r²SCAN gives O interstitial defect in a low-density amorphous InGaZnO$_{4}$ network (5.24 g cm⁻³) (site forming a peroxide O–O dimer in charge state 0, first O bound to In (2.14 Å) and In (2.15 Å), second to Zn (2.04 Å) and In (2.28 Å)) (remark: a learned potential made the glass; not checked against measurements, and a related check on crystals missed; a single hole may be bound too weakly; one site in one model; includes a lasting rearrangement of the glass) a transition level below conduction band (-1/-2) of 1.24 eV and a transition level above valence band (-1/-2) of 0.11 eV.